DFT results

According to HSE06 hybrid DFT, Sn4NiMn3Lu2 (C222) (remark: doubtful) has a volume of 22 Å^3/atom.
At the r²SCAN+rVV10 level, WNi3 (P63/mmc) shows a formation enthalpy of 0.0 eV/atom.
At the MACE-MPA-0 (machine-learned potential) level, TiPbLa2O6 (R-3) shows an elastic stiffness coefficient c44 of 30.24 GPa, a polycrystalline Poisson's ratio ν (Hill average) of 0.322, a polycrystalline longitudinal sound velocity of 4.678 km s⁻¹, a speed of sound (shear waves, polycrystal) of 2.399 km s⁻¹ and a Debye temperature Θ_D from the average sound velocity of 321.9 K.
At the HISS level, Y3AgZn2 (P4/mmm) (remark: without LO-TO splitting) shows a maximum zone-center phonon frequency (no LO-TO splitting) of 154 1/cm.
At the HSE06 hybrid DFT level, NbTaAsSb (Imm2) shows a N(E) within ~0.4 eV of E_F of 0.222 states/eV per atom.
According to r2SCAN meta-GGA, NbAgNa2O4 (I-42m) has a directional harmonic mean hole mass ⟨1/m_h*⟩⁻¹ of 2.209 mₑ.
According to r2SCAN meta-GGA, ZnPt2Rh (Cmmm) (-1.5% isotropic strain within the (001) plane) (remark: without LO-TO splitting) has a maximum zone-center phonon frequency (no LO-TO splitting) of 240 1/cm.
According to rev-vdW-DF2, NiSiS3 (C2/m) (remark: doubtful: it includes the strain energy of another functional's geometry) has a formation enthalpy of -0.6 eV/atom.